| compound | symmetry | method | ΔHf [eV per atom] | expt. |
|---|---|---|---|---|
| CuLaO₄Sr | I4mm, no. 107 | r2SCAN | -2.50 | - |
| GeLiNaO₄Sr | I4̄, no. 82 | HSE06 | -2.20 | - |
| Al₅GaO₉ | P3̄, no. 147 | r2SCAN | -3.10 | - |
| CsK5B12O20Br2 | Pm | PBE0 | -2.45 | - |
| Ti8VB18 | P6/mmm | r2SCAN | -1.07 | - |
| CaCu₂Sn | Fm3̄m, no. 225 | r2SCAN | -0.21 | - |
| hexagonal Si₂Ta | - | r2SCAN | -0.46 | formation enthalpy = -116.8 kJ/mol |
| AsBO₆Si | C2, no. 5 | r2SCAN+rVV10 | -2.21 | - |
| B₆Nb₂Ti | P6/mmm, no. 191 | r2SCAN | -0.89 | - |
| Cu₄O₁₂Si₅ | I4̄, no. 82 | r2SCAN | -2.18 | - |
| LaErO3 | P3m1 | r2SCAN | -3.75 | - |
| K₂PtSb₂ | Cmmm, no. 65 | r2SCAN+rVV10 | -0.45 | - |